Formula & Space group & Case & Method & Remark & Energy of formation [eV per atom] \\
\hline
VHfPtSe6 & P3m1, #156 & - & SevenNet-0 (machine-learned potential) & doubtful: it includes the strain energy of another functional's geometry & -0.77 \\
BaSrF2 & R-3m, #166 & - & DFT-HSE06 & doubtful: it includes the strain energy of another functional's geometry & -2.99 \\
Cu2MnSiSSe3 & Cm, #8 & - & PET-OMat-S (machine-learned potential) & - & -0.38 \\
Sc2NaInSe4 & P2/m, #10 & - & DFT-HSE06 & doubtful: it includes the strain energy of another functional's geometry & -1.56 \\
ZnTa4In5 & P4/mmm & - & vdW-DF3-opt2 & - & 0.25 \\
Ag7Cd & Fmmm, #69 & - & DFT (LDA) & - & -0.04 \\
Tl2TiFCl4 & P4/mmm, #123 & - & DFT-r2SCAN & - & -1.88 \\
Ta4ZrTe10 & R3m, #160 & - & rVV10 & - & -0.33 \\
Pb3Si2C3 & Fmm2 & - & OFR2 & - & 0.71 \\
Cs3SbBr6 & Fm-3m, #225 & - & WC & - & -1.65 \\
Fe4IrCoSi2 & P-4m2, #115 & - & DFT-HSE06 & - & -0.38 \\
Co3Ni2Cu & C2/m, #12 & - & DFT-PBEsol & - & 0.04 \\
Si5Te6 & C2/m & - & DFT-r2SCAN & - & 0.20 \\
LiTaPt2 & P4/mmm, #123 & - & MACE-MPA-0 (machine-learned potential) & - & -0.67 \\
Ni12SnSi3 & P4/mmm, #123 & - & optB86b-vdW & doubtful: it includes the strain energy of another functional's geometry & -0.39 \\
Hf2GeSiO8 & I-4, #82 & - & MS2 & doubtful: it includes the strain energy of another functional's geometry & -3.05 \\
GeZnSi2O6 & P3m1, #156 & - & RPA@r2SCAN & - & -1.67 \\
Ba5Sr3Ca2Zn2 & I4mm, #107 & I4mm ordering, 47% unlike pairs & r2SCAN+SOC & doubtful: it includes the strain energy of another functional's geometry & -0.06 \\
Co2Pt3Cu2 & R3m & - & rMS-RPBEl & doubtful: it includes the strain energy of another functional's geometry & -0.04 \\
CsCu2Br3 & Cmcm & - & rSCAN & doubtful: it includes the strain energy of another functional's geometry & -1.01 \\
Ca4Mn3Zn & Pmm2 & - & DFT-r2SCAN & - & 0.11 \\
Na6CuS4 & P63mc & - & DFT-r2SCAN & - & -1.08 \\
NbPt2SSe5 & P3m1, #156 & - & DFT (LDA) & doubtful: it includes the strain energy of another functional's geometry & -0.53 \\
Hf4VCN4 & I4mm, #107 & - & MACE-MPA-0 (machine-learned potential) & - & -1.53 \\